Compound & Space group & System & Method & Remark & Result \\
\hline
intermetallic Y3NiIn5(10-10) surface & P-62m, No. 189 & 19.1 Å thick layer & r²SCAN & - & density of states within about 0.2 eV of the Fermi energy 0.446 states/eV per atom \\
intermetallic Sr2CaAg6 & - & (10-10) slab, thickness ≈ 7 Å, indexed as {11-20} in the underlying hexagonal cell, Cu substituted for the outermost Ag & GGA-PBEsol & doubtful: the k-mesh, or the interpolation on it, may be too coarse & workfunction 3.21 eV \\